r2SCAN run on BaSr3Be4F16 [P-4] finished: density = 4.04 g/cm³, energy above competing phases = 27 meV/atom, cohesive energy = 5.43 eV/atom
r2SCAN run on TiNi₁₄Si [C2/m] finished: density = 8.68 g/cm³, energy above competing phases = 56 meV/atom, cohesive energy = 4.83 eV/atom, states at Fermi level = 1.03 per eV per atom
r2SCAN run on SrBeBiH [R3̄m] finished: density = 6.09 g/cm³, cohesive energy = 3.10 eV/atom
r2SCAN+rVV10 run on LaMgBi [P4/nmm] finished: density = 6.75 g/cm³, cohesive energy = 3.53 eV/atom, states at Fermi level = 0.483 per eV per atom
r2SCAN run on Ta₂Co₃Rh₃ [Im3̄m] finished: density = 13.14 g/cm³, energy above competing phases = 38 meV/atom, cohesive energy = 6.15 eV/atom, states at Fermi level = 0.68 per eV per atom
r2SCAN run on Na2InAlSe4 [I-42m] finished: density = 4.30 g/cm³, energy above competing phases = 31 meV/atom, cohesive energy = 3.38 eV/atom
r2SCAN+rVV10 run on CsLa2AgSe4 [C2/m] finished: density = 5.54 g/cm³, energy above competing phases = 42 meV/atom, cohesive energy = 4.69 eV/atom
r2SCAN run on Co₂Pt₃Ga [Immm] finished: density = 15.47 g/cm³, cohesive energy = 5.21 eV/atom, states at Fermi level = 0.419 per eV per atom
r2SCAN+rVV10 run on KTa₅Ru₄Se₂ [P4/mmm] finished: density = 12.15 g/cm³, energy above competing phases = 182 meV/atom, cohesive energy = 6.72 eV/atom, states at Fermi level = 0.48 per eV per atom
r2SCAN+rVV10 run on Ba₅Ti₃O₁₀(O₂) [Cm] finished: density = 5.88 g/cm³, cohesive energy = 6.22 eV/atom
r2SCAN+rVV10 run on Ba₂Mg₂Bi₃ [C2/m] finished: density = 6.30 g/cm³, energy above competing phases = 3 meV/atom, cohesive energy = 3.13 eV/atom
r2SCAN run on Sr3Ni3GeP2 [Cmc21] finished: density = 4.98 g/cm³, energy above competing phases = 5 meV/atom, cohesive energy = 4.18 eV/atom, states at Fermi level = 0.43 per eV per atom